Calculated properties

Within harmonic transition-state theory on rev-vdW-DF2, H$_{2}$O$_{2}$* → OOH* + H* on Rh(111) (remark: this method missed its lab check on barriers; a bond is so stretched that an adsorbate may be little more than its pieces; only an estimate, as no saddle converged; further bonds break past the saddle) is found to have a log10 of the reverse rate constant in s⁻¹ at 300 °C, per site at unit coverages of 5.6.
the reaction CN* → C* + N* on Si-terminated CoSi2(111) precovered with 16.1 Si per nm² (periodic surface cell of 1.12 square nanometres) was studied in harmonic transition-state theory on rev-vdW-DF2 (remark: this method missed its lab check on clean surfaces' barriers; the saddle has no imaginary mode on a rigid slab; the surface itself rearranges), where its log10 k$_{f}$(200 °C) in s⁻¹ equals -7.2, its log10 k$_{f}$(300 °C) in s⁻¹ equals -4.0 and its log10 k$_{f}$(400 °C) in s⁻¹ equals -1.8.